{"formula": "orthorhombic BaGa2Sn", "sg": "Pnma, no. 62", "xc": "r²SCAN", "plasma frequency [eV]": 2.25, "rms Fermi velocity [×10⁵ m/s]": 4.31, "resistivity times mean free path [×10⁻¹⁶ Ω m²]": 47.3, "lowest plasma frequency [eV]": 1.61, "highest plasma frequency [eV]": 3.13, "resistivity times mean free path along best axis [×10⁻¹⁶ Ω m²]": 28.2}
{"formula": "orthorhombic SrCaHf2O6", "sg": "Pmc21, no. 26", "xc": "r²SCAN", "volume [Å³ per atom]": 13.2}